Simulation summary

1. BiMn2VO7 (Cm), -1% biaxial strain in the (001) plane: PBE net moment 0.73 μB per atom
2. Bi2Ba3O6 (I4/mmm): PBEsol volume 19.0 Å³ per atom
3. Li3TlH8N4 (I-4): PBEsol hole mass (harmonic mean over directions) 2.764 m_e
4. wurtzite AlN, -4.5% [11-20] uniaxial strain, lateral dimensions fixed: r²SCAN (remark: doubtful: it includes the strain energy of another functional's geometry) energy relative to the unstrained cell 14.40 meV/atom
5. WNbS4 (Cm), +2.4% [001] uniaxial strain: vdW-DF-C09 density of states within about 0.2 eV of the Fermi level 0.453 states/eV per atom
6. SnMgHgSe2S2 (C2): PBE hole mass (harmonic mean over directions) 0.401 m_e
7. NbTa2C3 (P-6m2), -3% [0001] uniaxial strain, lateral dimensions fixed: r²SCAN density of states within about 0.4 eV of the Fermi level 0.391 states/eV per atom
8. NiCO3 (R-3c): r²SCAN (remark: doubtful) mean electron mass 4.62 electron masses
9. PtCo2Fe3 (P4/mmm): revTPSS density of states within about 0.2 eV of the Fermi level 0.676 states/eV per atom, spin polarisation near the Fermi level -55.35 %, largest spin moment on one atom 2.869 μB
10. W2ZnMgO8 (P2), -2% (001) biaxial strain: PBE lattice constant a 4.644 Å, lattice constant b 5.665 Å, lattice constant c 5.057 Å, density 7.307 g/cm³, mean distance to the nearest neighbour 1.889 Å, shortest distance from Mg to its first shell of neighbours 2.062 Å
11. SrBaH4 (P4/mmm): PET-MAD-S 1.6 (machine-learned potential) lowest optical phonon at the zone centre (negative if imaginary) 108.0 cm⁻¹
12. SnGe3SSe3 (Pm), +2.4% uniaxial strain along [010]: rev-vdW-DF2 lattice constant a 4.332 Å, lattice constant b 3.998 Å, lattice constant c 11.06 Å, density 5.246 g/cm³, mean distance to the nearest neighbour 2.568 Å, shortest distance from Ge to its first shell of neighbours 2.402 Å
13. LaH2F (P6/mmm): PBEsol lowest optical phonon at the zone centre (negative if imaginary) 46.41 cm⁻¹, mean electronic relative permittivity 3.985
14. Ni2PtCo3Fe2 (Pmmm): PBEsol calculated band gap 0.00 eV
15. NbZr3C4 (R-3m), (0001) in-plane biaxial strain of +1%, no out-of-plane cell relaxation: PET-OMAD-S (machine-learned potential) energy relative to the unstrained cell 4.045 meV/atom, mean in-plane stress, positive in tension 5.205 GPa
16. Bi4Ge (I4/mmm): r²SCAN+D3(BJ) density of states within about 0.2 eV of the Fermi level 0.556 states/eV per atom
17. WN2 (P-6m2), +2% [1-100] uniaxial strain: PBEsol static permittivity 13.8
18. Pb2GeSe3 (P-3m1), +1.2% shear deformation between [0001] and [1-100]: PBEsol mean distance to the nearest neighbour 2.921 Å, shortest distance from Pb to its first shell of neighbours 3.018 Å, longest distance from Pb to its first shell of neighbours 3.055 Å
19. Ag2InTaO5 (P4mm), at 5 GPa: r²SCAN volume 13.8 Å³ per atom
20. CoBr2, two-dimensional crystal: r²SCAN ionization potential 6.69 eV
21. Ti2N2S (Cmc21): PBEsol longest distance from N to its first shell of neighbours 1.899 Å
22. W3V2TiN6 (Imm2), +1.5% [001] uniaxial strain: r²SCAN lattice constant a 5.501 Å, lattice constant b 8.471 Å, lattice constant c 4.970 Å, density 11.26 g/cm³, mean distance to the nearest neighbour 2.128 Å, shortest distance from W to its first shell of neighbours 2.122 Å
23. Sb2PI (R-3m), P = 4.5 GPa: PBE density of states within about 0.2 eV of the Fermi level 0.535 states/eV per atom, mean Fermi velocity 8.165 10⁵ m/s
24. BaSrZr2O6 (Amm2): rigid-ion Morse (force field) (remark: doubtful; without LO-TO splitting) top optical phonon 871 cm⁻¹
25. Co3PdGe4 (Pm): PBE volume 14.1 Å³ per atom
26. MgZnO2 (P-4m2): MACE-MPA-0+D3(BJ) (machine-learned potential) volume 12.0 Å³ per atom
27. CuFeC2O6 (R-3), -2.25% biaxial strain in the (0001) plane: B3LYP calculated band gap 0.85 eV
28. WVN2 (Pmm2): PBE density of states within about 0.2 eV of the Fermi level 0.448 states/eV per atom, mean Fermi velocity 4.071 10⁵ m/s
29. LiHTaNbO6 (R3): HSEsol calculated smallest direct gap 4.729 eV
30. SnTiBa2O6 (P4/mmm): PBE volume 13.8 Å³ per atom
31. AlMoN2 (P3m1): PBE resistivity times mean free path, ρλ (mean over directions) 10.64 10⁻¹⁶ Ω m², resistivity times mean free path, ρλ (in the basal plane) 11.57 10⁻¹⁶ Ω m², resistivity times mean free path, ρλ (along c) 9.171 10⁻¹⁶ Ω m², Poisson's ratio (Hill average) 0.340, longitudinal speed of sound in a polycrystal 7.433 km/s, transverse speed of sound in a polycrystal 3.657 km/s
32. ZrHf2GeO8 (Amm2): HSE06@PBE calculated band gap 4.02 eV